r2SCAN run on alpha-aluminum(III) oxide, complex formed by substitutional C on the O site and substitutional Y on the Al site, charge state +3, C1 symmetry finished: mean distance from C to 2 O neighbours (for the defect's C) = 1.422 Å, net spin moment = 1 μB